DFT results

compound & space group & system & method & remark & result \\
\hline
Pd$_{2}$USi$_{2}$ & Fmmm & cobalt-for-palladium substitution, 1 of 12 replaced & PBEsol & - & density of states within about 0.4 eV of the Fermi energy 1.492 states/eV per atom; spin polarisation near the Fermi level -0.35 %; net spin magnetic moment per cell 0.814 μB; largest local spin magnetic moment μ$_{spin}$ 1.850 μB \\
Sc$_3$IrRh$_2$Sn$_3$ (10$\bar{1}$0) & P$\bar{6}$2m & 6.4 Å film & r2SCAN+SOC & - & density of states within about 0.2 eV of the Fermi energy 0.708 states/eV per atom \\
YLuN$_2$ & P$\bar{3}$m1 & substitutional S on the N site (next to 6 Y), 16.7% S & SCAN & - & theoretical largest energy gap near the Fermi level 0.549 eV; theoretical E$_{LUMO}$ − E$_{HOMO}$ 0.000 eV \\
ScIn$_2$Ga$_4$AlAs$_8$ & Pm & - & HSE06 & - & theoretical density 4.904 g/cm^3; average nearest-neighbour interatomic distance 2.489 Å; cell length a 6.804 Å; unit-cell edge length b 4.112 Å; cell parameter along the c axis 14.28 Å; angle β between the conventional lattice vectors a and c 90.14 ° \\
Ti2RhNiSb2 & R3m & neutral Ni vacancy, 24-atom cell & PBEsol+DMFT & - & maximum PM-phase persistent d-shell moment 0.231 μB; largest unscreened (instantaneous) d-shell local moment 1.639 μB \\
HfSiC$_2$ & P$\bar{4}$m2 & substitutional Ga on the Si site, 1 in 8 & r2SCAN+SOC & doubtful: it includes the strain energy of another functional's geometry & substitution energy E$_{sub}$ 0.96 eV \\
Co$_2$AgAl$_3$ (1 1 0) & P4/mmm & 4.0 Å film & LDA & doubtful: it includes the strain energy of another functional's geometry & surface energy 2.09 J/m^2 \\
AuGaGeSe$_4$ & C2 & - & r2SCAN+D3(BJ) & - & average electron effective mass 0.13 m_e \\
Al$_5$Se$_8$ (0 0 1) & F$\bar{4}$3m & 5.2 Å film & PBEsol+D3 & doubtful: it includes the strain energy of another functional's geometry & surface energy 0.32 J/m^2 \\
PdZrSb2 & P4/nmm & (100) surface, 8.5 Å film & vdW-DF3-opt2 & doubtful: it includes the strain energy of another functional's geometry & surface energy 1.13 J/m^2 \\
Ga4N2PAs & Cm & - & HSEsol & - & density of states within about 0.4 eV of the Fermi energy 0.065 states/eV per atom \\
Zr$_4$Sb$_2$AsP & P$\bar{3}$m1 & neutral missing As atom, 32-atom cell, from the pure elements & r2SCAN+SOC & doubtful: it includes the strain energy of another functional's geometry & ΔE$_f$ 4.57 eV \\
La$_7$RuPt$_4$ & Cm & - & r2SCAN & - & cell length a 13.88 Å; unit-cell edge length b 4.143 Å; cell parameter along the c axis 12.62 Å \\
MgYAu$_2$ (10$\bar{1}$0) & P6$_3$/mmc & 12.0 Å film & r2SCAN+SOC & doubtful: it includes the strain energy of another functional's geometry & surface energy 1.49 J/m^2 \\
Pd2AuCu2 & - & (001) film, about 9 Å thick ({110} on the underlying tetragonal axes) & HSE06 & - & WF 4.65 eV \\
Ir$_2$Sn$_3$ (0 1 0) & C2/c & 12.0 Å film & PBEsol & - & density of states within about 0.2 eV of the Fermi energy 0.399 states/eV per atom \\